Within GGA-PBE, WO3 [Pm-3m] (+2.4% uniaxial strain along [111], other dimensions held) is found to have a frequency of the lowest Γ-point optical mode (negative values denote imaginary frequencies) of -339.2 1/cm.

Within GGA-PBEsol, RbFePBr [Cc] (remark: doubtful) is found to have a distance from rubidium to the closest atom in its first coordination shell of 3.387 Å and a longest center-to-vertex distance in the Rb coordination polyhedron of 3.905 Å.